Relaxed structures from a DFT study of randomly placed interstitial O atoms in Ni3Al (Pm-3m); 5.8 per 100 lattice sites, begun with parallel moments

They can include metastable forms, forms that only their symmetry keeps from distorting, and reference structures, such as a clean host or a free molecule. Many lattices were held, and may come from another functional. Learned potentials proposed many of the starting structures, and made any amorphous part.

A periodic cell (52 Al, 156 Ni and 12 O atoms, net moment 22.9 μB), relaxed in PBEsol with the lattice free:
220
Lattice="-0.0029 -10.7077 -7.1425 0.0038 -7.1441 10.722 -14.2736 -0.0004 -0.0053" pbc="T T T"
Ni -1.757 -10.755 -5.292
Ni -8.986 -10.736 -5.311
Ni -14.246 -9.106 -5.337
Ni -10.692 -8.937 -5.346
Ni -7.237 -8.92 -5.305
Ni -12.467 -10.769 -5.217
Ni -3.544 -8.956 -5.177
Ni -5.36 -10.758 -5.134
Al -7.222 -10.717 -3.689
Ni -8.975 -12.529 -3.551
Ni -1.751 -12.543 -3.577
Al -10.718 -10.733 -3.556
Al -7.204 -7.256 -3.587
Ni -12.439 -5.339 -3.567
Ni -5.342 -12.556 -3.527
Ni -12.485 -12.534 -3.536
Al -14.235 -10.751 -3.528
Al -3.529 -10.76 -3.54
Ni -12.468 -8.938 -3.548
Ni -9 -8.912 -3.542
Ni -5.337 -8.894 -3.5
Ni -1.761 -8.931 -3.536
Al -10.726 -7.148 -3.534
Al -3.533 -7.115 -3.507
Ni -5.189 -5.308 -3.541
Al -14.244 -7.131 -3.407
Ni -1.738 -10.738 -1.898
Ni -7.18 -12.624 -1.788
Ni -14.247 -12.538 -1.796
Ni -10.732 -12.515 -1.779
Ni -3.524 -12.545 -1.805
Ni -12.475 -10.717 -1.789
Ni -9.089 -10.705 -1.767
O -7.158 -10.69 -1.791
Ni -5.237 -10.711 -1.83
Ni -14.245 -8.925 -1.786
Ni -10.747 -8.911 -1.766
Ni -3.519 -8.892 -1.781
Ni -7.164 -8.765 -1.766
Ni -12.474 -7.129 -1.775
Ni -8.982 -7.106 -1.767
Ni -5.323 -7.097 -1.772
Ni -1.757 -7.105 -1.77
Ni -14.255 -5.34 -1.783
Ni -10.751 -5.342 -1.771
Ni -7.157 -5.342 -1.786
Ni -3.497 -5.324 -1.768
Ni -12.471 -3.575 -1.791
Ni -8.977 -3.57 -1.783
Ni -5.315 -3.599 -1.771
Ni -1.766 -3.561 -1.783
Al -3.543 -14.299 -0.065
Al -3.676 -10.714 -0.135
Al -14.21 -14.318 -0.008
Al -10.722 -14.291 -0.027
Al -7.211 -14.295 -0.027
Ni -1.721 -12.649 -0.029
Ni -12.477 -12.521 -0.016
Ni -8.974 -12.503 -0.016
Ni -5.366 -12.513 -0.046
Al -14.099 -10.713 -0.003
Al -10.752 -10.703 0.009
O -1.764 -10.71 0.027
Ni -12.489 -8.895 0.002
Ni -8.992 -8.891 0
Ni -5.332 -8.863 -0.009
Ni -1.723 -8.77 0.001
Al -14.224 -7.095 -0.005
Al -10.752 -7.129 0.014
Al -3.54 -7.104 -0.006
Ni -9.081 -5.351 0.037
Ni -12.487 -5.338 0.007
O -7.119 -5.346 0.04
Ni -5.183 -5.33 0.039
Ni -1.751 -5.341 0.011
Al -14.269 -3.594 -0.007
Al -10.724 -3.574 0.022
Al -3.496 -3.573 0.033
Al -7.201 -3.437 0.04
Ni -12.494 -1.926 0.008
Ni -8.984 -1.838 0.017
Ni -1.741 -1.848 0.018
Al -3.394 -0.157 0.027
Al -7.357 -0.076 0.036
Al -0.126 -0.064 -0.008
O -12.47 -0.002 -0.004
Al -10.555 -0.015 -0.004
Al -7.195 -10.671 0.117
Al -7.167 -7.261 0.066
Ni -5.337 -1.99 0.053
O -5.351 -0.065 0.062
Ni -3.514 -16.087 1.626
Ni -5.408 -14.283 1.618
Ni -10.693 -16.061 1.749
Ni -7.224 -16.083 1.741
Ni -8.955 -14.279 1.73
Ni -7.2 -12.487 1.731
Ni -8.981 -10.69 1.749
O -3.56 -10.704 1.744
Ni -14.237 -16.082 1.757
Ni -12.448 -14.269 1.76
Ni -1.745 -14.326 1.751
Ni -3.552 -12.653 1.754
Ni -14.216 -12.515 1.783
Ni -10.709 -12.498 1.75
Ni -12.447 -10.7 1.772
Ni -5.496 -10.663 1.761
Ni -14.216 -8.86 1.803
Ni -10.719 -8.893 1.777
Ni -7.19 -8.894 1.798
Ni -3.561 -8.752 1.805
Ni -12.48 -7.116 1.788
Ni -8.975 -7.129 1.805
Ni -5.343 -7.099 1.821
Ni -1.748 -7.089 1.79
Ni -10.742 -5.35 1.809
Ni -14.257 -5.348 1.782
Ni -3.515 -5.348 1.812
Ni -12.496 -3.596 1.802
Ni -8.969 -3.578 1.835
Ni -1.747 -3.586 1.81
Ni -14.257 -1.83 1.815
Ni -10.723 -1.828 1.823
Ni -3.551 -1.832 1.843
Ni -5.326 -3.607 1.851
Ni -7.161 -1.836 1.851
Ni -1.601 -10.669 1.965
Ni -7.166 -5.348 1.971
Al -14.245 -14.283 3.43
Ni -12.448 -15.943 3.537
Al -10.648 -14.283 3.521
Al -7.346 -14.256 3.541
Ni -12.423 -12.509 3.548
Ni -8.972 -12.459 3.512
Ni -5.393 -12.331 3.519
Al -14.127 -10.687 3.46
Al -10.704 -10.687 3.515
Al -7.222 -10.668 3.527
Ni -5.38 -8.912 3.537
Ni -8.941 -16.071 3.57
Ni -5.646 -16.085 3.615
O -3.608 -16.098 3.577
Ni -1.655 -16.074 3.571
O -5.372 -14.257 3.584
Al -3.445 -14.185 3.573
Ni -1.735 -12.504 3.585
Ni -12.443 -8.871 3.566
Ni -8.968 -8.91 3.551
Ni -1.75 -8.862 3.592
Al -7.192 -7.152 3.563
Al -14.238 -7.091 3.553
Al -10.716 -7.113 3.574
Al -3.525 -7.101 3.578
Ni -12.482 -5.353 3.572
Ni -8.965 -5.351 3.598
Ni -5.338 -5.344 3.584
Ni -1.747 -5.35 3.575
Al -14.243 -3.603 3.575
Al -10.736 -3.591 3.592
Al -7.162 -3.574 3.591
Al -3.532 -3.606 3.588
Al -3.579 -10.695 3.66
Ni -7.222 -12.469 5.184
Ni -5.367 -7.141 5.178
Ni -10.68 -12.479 5.325
Ni -12.312 -10.682 5.342
Ni -8.981 -10.686 5.322
Ni -5.375 -10.706 5.32
Ni -1.901 -10.68 5.336
Ni -10.683 -8.892 5.338
Ni -7.167 -8.94 5.302
Ni -3.584 -8.901 5.321
Ni -14.242 -8.739 5.343
Ni -8.942 -7.139 5.32
Ni -1.765 -7.105 5.332
Ni -14.243 -5.36 5.349
Ni -7.164 -5.353 5.324
Ni -3.551 -5.35 5.334
Ni -5.357 -3.573 5.341
Ni -1.737 -3.61 5.339
O -14.235 -14.33 5.393
Ni -12.296 -14.272 5.356
Ni -8.988 -14.282 5.364
Ni -1.9 -14.286 5.405
Ni -14.215 -12.493 5.373
Ni -3.57 -12.483 5.36
O -14.255 -10.659 5.379
Ni -12.457 -7.105 5.355
Ni -10.713 -5.357 5.353
Ni -12.479 -3.59 5.355
Ni -8.96 -3.598 5.35
Ni -5.36 -14.257 5.535
Ni -9.088 -12.483 7.137
O -7.118 -12.464 7.104
Al -3.517 -10.691 7.144
Al -7.208 -10.558 7.118
Ni -5.344 -9.101 7.129
Ni -12.455 -8.904 7.119
Ni -8.964 -8.935 7.133
Ni -1.772 -8.921 7.138
Al -7.318 -7.162 7.103
O -5.377 -7.177 7.106
Al -3.419 -7.157 7.104
Al -14.267 -7.12 7.133
Al -10.671 -7.137 7.115
Ni -12.464 -5.365 7.122
Ni -8.948 -5.355 7.114
Ni -1.746 -5.348 7.098
Ni -5.377 -5.246 7.065
Ni -1.776 -12.478 7.159
Al -10.711 -10.679 7.158
Al -14.247 -10.702 7.301
Ni -12.458 -7.149 8.793
Ni -7.174 -8.972 8.941
Ni -3.541 -8.96 8.934
Ni -14.252 -8.924 8.911
Ni -10.713 -8.942 8.922
Ni -8.945 -7.165 8.909
Ni -5.393 -7.22 8.933
Ni -1.751 -7.158 8.899

A periodic cell (52 Al, 156 Ni and 12 O atoms, net moment 23.9 μB), relaxed in PBEsol with the lattice free:
220
Lattice="-10.7294 -7.138 -3.5623 -7.1562 3.5765 10.6814 -3.5877 10.7242 -7.1256" pbc="T T T"
Al -14.272 3.554 -10.524
Ni -10.757 5.348 -9.055
Ni -12.523 3.55 -8.912
Al -10.774 7.278 -7.296
Ni -12.685 5.32 -7.165
Ni -12.534 -1.731 -7.105
Ni -12.549 1.787 -7.109
Al -10.752 3.427 -7.116
Al -14.335 3.527 -7.149
Ni -8.817 5.324 -7.113
O -10.751 5.362 -7.133
Al -7.151 7.117 -7.099
Ni -5.369 8.852 -7.053
Ni -16.089 3.557 -5.365
Ni -17.831 5.332 -5.387
Ni -14.354 5.31 -5.365
Ni -12.71 7.104 -5.358
O -10.766 7.137 -5.394
Ni -5.365 10.699 -5.353
Ni -10.74 -1.741 -5.325
Ni -12.53 0.022 -5.327
Ni -8.968 0.031 -5.324
Ni -14.318 1.789 -5.339
Ni -10.744 1.803 -5.312
Ni -7.157 1.828 -5.322
Ni -12.572 3.538 -5.324
Ni -8.931 3.546 -5.299
Ni -7.131 5.357 -5.313
Ni -5.372 7.133 -5.307
Ni -8.818 7.153 -5.315
Ni -7.139 8.907 -5.328
Ni -3.576 8.887 -5.328
Ni -10.754 5.183 -5.18
Al -10.753 -3.517 -3.551
Ni -12.516 -1.746 -3.56
Ni -8.958 -1.749 -3.564
Al -10.738 0.028 -3.567
Al -7.169 0.029 -3.598
Ni -16.077 1.797 -3.574
Ni -12.54 1.794 -3.566
Ni -8.95 1.792 -3.556
Ni -5.375 1.843 -3.554
Al -14.332 3.567 -3.552
Al -7.152 3.575 -3.552
Al -3.593 3.646 -3.562
Ni -16.083 5.322 -3.575
Ni -8.94 5.346 -3.553
Ni -5.364 5.377 -3.568
Ni -12.57 8.785 -3.553
Ni -8.92 8.931 -3.568
Ni -5.36 8.923 -3.564
Al -7.132 10.71 -3.6
Al -14.295 0.04 -3.55
Al -10.758 3.521 -3.514
Ni -12.567 5.325 -3.538
Al -14.347 7.071 -3.549
Al -10.737 7.148 -3.454
Al -7.138 7.165 -3.545
Al -3.578 7.153 -3.548
Ni -7.158 5.387 -1.903
Ni -10.749 -5.356 -1.808
Ni -12.5 -3.56 -1.803
Ni -8.979 -3.569 -1.828
Ni -14.273 -1.773 -1.783
Ni -10.729 -1.767 -1.822
Ni -7.178 -1.764 -1.827
Ni -12.505 0.02 -1.81
Ni -8.951 0.014 -1.809
Ni -5.522 0.01 -1.794
O -3.6 0.009 -1.783
Ni -16.087 0.062 -1.755
Ni -14.308 1.804 -1.792
Ni -10.738 1.79 -1.802
Ni -7.178 1.79 -1.821
Ni -3.597 1.966 -1.768
Ni -16.107 3.571 -1.785
Ni -12.528 3.582 -1.789
Ni -8.969 3.588 -1.808
Ni -5.354 3.627 -1.789
Ni -1.798 3.66 -1.773
Ni -17.836 5.327 -1.776
Ni -14.326 5.367 -1.773
Ni -10.766 5.368 -1.808
Ni -3.561 5.399 -1.775
Ni -16.098 7.119 -1.757
Ni -12.545 7.124 -1.785
Ni -8.948 7.168 -1.805
Ni -5.344 7.162 -1.794
Ni -14.32 8.889 -1.759
Ni -10.732 8.925 -1.794
Ni -7.14 8.937 -1.815
Ni -8.891 10.698 -1.813
Al -14.242 -3.64 -0.056
Al -10.743 -3.577 -0.066
Ni -12.474 -1.803 -0.076
Ni -8.986 -1.789 -0.063
Al -14.274 0.025 -0.142
Al -10.747 0.001 -0.081
Ni -8.983 1.8 -0.051
Al -7.167 3.454 -0.15
Al -14.303 3.601 -0.148
Al -10.75 3.592 -0.075
Ni -12.487 -5.393 -0.031
Ni -5.362 -1.808 0
Al -7.165 0.009 -0.045
Ni -16.108 1.832 -0.006
Ni -12.499 1.806 -0.033
Ni -5.349 1.801 -0.007
Ni -1.784 1.84 0.04
Al -17.883 3.577 -0.006
Al -3.55 3.609 0.009
Ni -19.652 5.306 0.037
Ni -16.103 5.366 0.008
Ni -12.509 5.404 -0.015
Ni -9.103 5.422 -0.04
O -7.165 5.372 0.025
Ni -5.23 5.409 0
Al -17.881 7.082 0.034
Al -14.306 7.157 -0.015
Al -10.756 7.209 -0.016
Al -7.152 7.309 -0.019
Ni -16.099 8.91 0.003
Ni -12.543 8.922 0.013
Ni -8.936 8.944 -0.013
Al -10.712 10.578 -0.018
Al -7.12 10.673 -0.019
Ni -8.786 12.454 -0.042
Al -3.595 -0.026 0.165
Ni -14.185 -1.972 1.607
Ni -8.992 0.001 1.581
Ni -12.453 -3.638 1.734
Ni -10.735 -1.82 1.738
Ni -12.36 -0.007 1.715
Ni -10.739 1.806 1.739
Ni -7.156 -1.666 1.761
O -14.329 -0.024 1.818
Ni -5.364 -0.015 1.761
Ni -16.267 0.083 1.763
Ni -7.128 1.655 1.778
Ni -14.297 1.811 1.762
Ni -3.544 1.781 1.764
Ni -17.934 1.862 1.803
Ni -19.68 3.585 1.803
Ni -16.235 3.611 1.804
O -14.296 3.639 1.796
Ni -12.358 3.623 1.761
Ni -9.153 3.64 1.779
O -7.21 3.58 1.753
Ni -5.234 3.562 1.791
Ni -17.909 5.357 1.789
Ni -10.765 5.449 1.775
Ni -14.297 5.555 1.784
Ni -16.105 7.162 1.774
Ni -12.513 7.204 1.786
Ni -8.989 7.226 1.792
Ni -14.306 8.905 1.79
Ni -7.149 8.948 1.783
Ni -10.745 8.963 1.795
Ni -16.11 10.676 1.766
Ni -12.556 10.65 1.81
Ni -8.907 10.678 1.794
Ni -7.18 5.56 1.961
Ni -10.704 12.299 1.953
Al -14.24 -3.708 3.533
O -8.995 -0.005 3.502
Ni -5.317 1.758 3.527
Ni -8.988 1.918 3.532
O -14.31 -1.77 3.565
Ni -12.369 -1.841 3.575
Ni -16.234 -1.721 3.557
Al -10.886 0.022 3.575
Al -7.033 -0.049 3.576
Al -17.914 0.103 3.568
Ni -16.13 1.84 3.586
Ni -12.505 1.826 3.564
Al -17.917 3.625 3.61
Al -10.796 3.635 3.601
Ni -16.1 5.392 3.579
Ni -12.514 5.425 3.57
Ni -5.337 5.386 3.566
Ni -9.006 5.462 3.568
Al -14.298 7.155 3.608
Al -10.755 7.218 3.567
Al -7.196 7.267 3.583
Ni -12.535 8.934 3.587
Ni -8.959 8.974 3.57
Al -10.745 10.653 3.631
Al -14.303 0.146 3.731
Al -14.322 3.616 3.726
Al -7.118 3.607 3.666
Ni -7.101 1.74 5.179
Ni -8.981 3.642 5.182
Ni -10.801 1.777 5.343
Ni -5.311 3.545 5.284
Ni -12.543 3.616 5.34
Ni -7.193 5.435 5.288
Ni -10.757 5.455 5.333
Ni -8.966 7.238 5.337
Ni -15.905 -3.613 5.364
Ni -17.906 -1.591 5.367
Ni -8.972 -0.072 5.434
Ni -12.51 -0.001 5.382
Ni -16.121 0.065 5.37
Ni -14.309 1.827 5.378
Ni -12.529 7.176 5.359
Ni -10.747 8.955 5.368
Ni -14.274 -1.787 5.496
Al -10.86 3.619 6.978
Al -7.051 3.668 6.968
Ni -16.106 -1.76 7.114
Al -10.784 -0.085 7.135
Al -14.32 0.053 7.121
Ni -9.123 1.616 7.092
Ni -12.532 1.779 7.129
O -7.159 1.779 7.119
O -8.951 3.597 7.127
Ni -8.96 5.561 7.065
Ni -10.798 1.62 8.93
O -7.097 3.593 8.904
Ni -8.934 3.563 9.167

A periodic cell (52 Al, 156 Ni and 12 O atoms, net moment 0.2 μB), relaxed in PBEsol with the lattice free:
220
Lattice="-3.5816 10.7029 -0.0009 0.0028 0.0022 -14.2837 -14.3013 -3.5594 0.0034" pbc="T T T"
Ni -8.957 -1.806 -14.275
O -5.333 0.012 -14.281
Ni -8.925 8.777 -14.278
Al -14.327 0.153 -14.151
Ni -8.972 3.601 -12.77
Ni -12.71 3.608 -12.684
O -7.145 3.571 -12.642
Ni -10.721 -1.791 -12.5
Ni -12.504 -0.06 -12.505
Ni -8.939 -0.069 -12.485
Ni -1.785 -0.016 -12.481
Ni -10.733 1.604 -12.531
Ni -7.126 1.609 -12.493
Ni -14.343 1.803 -12.497
Ni -3.579 1.761 -12.473
Ni -16.079 3.603 -12.526
Ni -5.187 3.623 -12.515
Ni -1.809 3.561 -12.493
Ni -14.342 5.412 -12.52
Ni -3.528 5.414 -12.506
Ni -10.763 5.54 -12.519
Ni -7.092 5.541 -12.527
Ni -16.083 7.153 -12.496
Ni -12.551 7.186 -12.498
Ni -8.94 7.163 -12.504
Ni -5.308 7.173 -12.507
Ni -10.743 8.881 -12.499
Ni -7.13 8.881 -12.494
Ni -3.554 8.936 -12.5
Ni -14.312 -1.824 -12.388
Ni -5.35 -0.081 -12.363
O -10.776 3.571 -12.419
O -8.817 3.57 -10.762
Al -3.54 3.582 -10.831
Ni -12.525 -1.792 -10.688
Ni -8.969 -1.803 -10.692
Al -10.737 -0.083 -10.68
Al -7.167 -0.098 -10.692
Al -14.318 -0.021 -10.745
Al -3.536 -0.035 -10.731
Ni -12.513 1.606 -10.724
Ni -8.971 1.592 -10.658
Ni -5.361 1.743 -10.69
Ni -1.763 1.743 -10.691
Ni -16.076 1.802 -10.723
Al -14.471 3.631 -10.704
O -12.579 3.557 -10.728
Al -6.945 3.597 -10.737
Ni -16.082 5.404 -10.711
Ni -5.321 5.419 -10.712
Ni -12.555 5.526 -10.685
Ni -8.975 5.555 -10.654
Al -17.851 7.11 -10.693
Al -14.343 7.179 -10.701
Al -10.766 7.211 -10.674
Al -7.11 7.173 -10.724
Al -3.515 7.191 -10.74
Ni -8.944 8.891 -10.701
Ni -5.319 8.924 -10.743
Al -10.711 3.577 -10.528
Ni -7.122 8.92 -9.062
Ni -14.287 1.798 -9.041
Ni -14.268 -1.809 -8.926
Ni -10.749 -1.8 -8.896
Ni -7.185 -1.783 -8.885
Ni -8.971 -0.064 -8.892
Ni -5.367 -0.052 -8.934
Ni -12.52 -0.038 -8.908
Ni -1.736 -0.035 -8.932
Ni -7.159 1.601 -8.906
Ni -3.548 1.62 -8.943
Ni -10.755 1.731 -8.885
Ni -1.611 3.531 -8.904
Ni -16.088 3.615 -8.906
O -3.526 3.57 -8.919
Ni -14.319 5.401 -8.904
Ni -10.781 5.427 -8.884
Ni -7.129 5.542 -8.918
Ni -3.571 5.516 -8.936
Ni -16.085 7.141 -8.908
Ni -12.551 7.175 -8.891
Ni -8.969 7.197 -8.901
Ni -5.314 7.202 -8.94
Ni -3.538 8.932 -8.921
Ni -12.532 3.607 -8.768
O -7.204 3.574 -8.834
Ni -5.357 3.574 -8.845
Ni -9.137 3.599 -8.741
O -7.152 8.924 -7.153
Al -14.259 -3.542 -7.128
Ni -12.491 -1.8 -7.117
Ni -8.981 -1.79 -7.134
Al -14.271 -0.159 -7.076
Al -10.734 -0.046 -7.11
Al -7.19 0.013 -7.106
Al -3.566 0.136 -7.096
Ni -1.754 1.748 -7.122
O -14.288 1.787 -7.126
Ni -12.378 1.762 -7.068
Ni -8.987 1.759 -7.092
Ni -5.381 1.753 -7.115
Al -14.327 3.731 -7.107
Ni -16.101 5.375 -7.122
Ni -12.525 5.378 -7.089
Ni -8.983 5.402 -7.09
Ni -5.328 5.393 -7.112
Ni -1.904 5.356 -7.103
Al -7.137 7.007 -7.077
Al -14.32 7.128 -7.119
Al -10.776 7.13 -7.114
Al -3.557 7.164 -7.118
Ni -9.069 8.92 -7.132
Ni -5.22 8.938 -7.12
Al -3.568 3.535 -6.964
Al -10.763 3.6 -7.041
Al -7.175 3.593 -6.934
Ni -7.204 -1.781 -5.475
Ni -8.976 0.006 -5.352
Ni -7.169 1.782 -5.355
Ni -16.079 7.13 -5.353
Ni -12.556 7.136 -5.355
Ni -3.549 8.915 -5.355
Ni -14.286 -1.819 -5.318
Ni -10.749 -1.798 -5.346
Ni -12.474 0.003 -5.32
Ni -5.372 0.013 -5.341
Ni -1.759 -0.005 -5.34
Ni -10.709 1.8 -5.314
Ni -3.57 1.77 -5.327
Ni -16.105 3.585 -5.327
Ni -12.51 3.58 -5.304
Ni -8.962 3.587 -5.321
Ni -5.37 3.575 -5.346
Ni -1.794 3.564 -5.324
Ni -14.314 5.361 -5.334
Ni -10.743 5.369 -5.336
Ni -7.143 5.368 -5.312
Ni -3.589 5.383 -5.342
Ni -8.949 7.127 -5.338
Ni -5.334 7.145 -5.333
Ni -14.301 1.824 -5.201
Ni -7.113 8.913 -5.236
Al -14.286 -0.021 -3.709
Ni -12.47 -1.813 -3.597
Ni -9.078 -1.796 -3.586
Al -10.712 0.024 -3.586
Al -3.556 0.022 -3.589
Al -7.193 0.149 -3.586
Ni -8.958 1.813 -3.57
Ni -5.36 1.798 -3.6
Ni -1.805 1.764 -3.597
Al -14.315 3.626 -3.568
Al -7.144 3.575 -3.57
Al -3.604 3.588 -3.621
Ni -16.093 5.351 -3.582
Ni -12.54 5.361 -3.572
Ni -8.927 5.36 -3.57
Ni -5.349 5.372 -3.582
Ni -1.824 5.386 -3.567
Al -10.745 6.991 -3.569
Al -14.318 7.099 -3.58
Al -7.129 7.104 -3.57
Al -3.585 7.159 -3.569
O -10.722 8.913 -3.578
Ni -8.817 8.901 -3.577
Ni -5.356 8.911 -3.565
Al -3.561 10.629 -3.626
Ni -12.492 1.817 -3.546
Al -10.728 3.605 -3.547
Ni -14.274 -1.955 -1.967
Ni -5.353 0.015 -1.924
Ni -10.718 -1.796 -1.8
O -14.313 0.002 -1.78
Ni -12.379 0.009 -1.821
Ni -8.961 0 -1.81
Ni -1.805 -0.025 -1.835
Ni -10.714 1.791 -1.807
Ni -7.147 1.792 -1.813
Ni -3.602 1.803 -1.837
Ni -14.33 1.919 -1.827
Ni -16.114 3.616 -1.806
Ni -12.548 3.602 -1.799
Ni -8.942 3.593 -1.81
Ni -5.323 3.616 -1.83
Ni -1.943 3.595 -1.842
Ni -14.316 5.37 -1.8
Ni -10.747 5.381 -1.793
Ni -7.13 5.393 -1.822
Ni -3.593 5.392 -1.815
Ni -16.072 7.096 -1.818
Ni -12.555 7.138 -1.796
Ni -8.93 7.128 -1.804
Ni -5.343 7.146 -1.809
Ni -7.127 8.903 -1.821
Ni -3.58 8.922 -1.816
Ni -10.761 8.914 -1.669
Al -10.761 3.596 -0.179
Al -7.114 3.607 -0.24
Ni -8.95 1.754 -0.068
Al -14.378 3.591 -0.062
Ni -8.934 5.436 -0.07
O -14.333 -1.758 -0.028
Ni -12.395 -1.815 -0.007
Al -3.426 -0.074 -0.009
Al -10.701 -0.027 -0.025
Al -7.291 -0.01 -0.023
Ni -12.504 1.776 -0.048
Ni -1.957 1.778 0
Ni -5.321 1.923 -0.048
Al -3.563 3.632 -0.021
Ni -16.087 5.38 -0.011
Ni -12.559 5.392 -0.045
Ni -5.317 5.406 -0.029
Ni -1.829 5.384 -0.027
Al -14.312 7.132 -0.017
Al -10.775 7.132 -0.03
Al -7.101 7.153 -0.049
Al -3.559 7.179 -0.022
Ni -5.353 8.892 -0.014
Al -3.591 10.555 -0.014
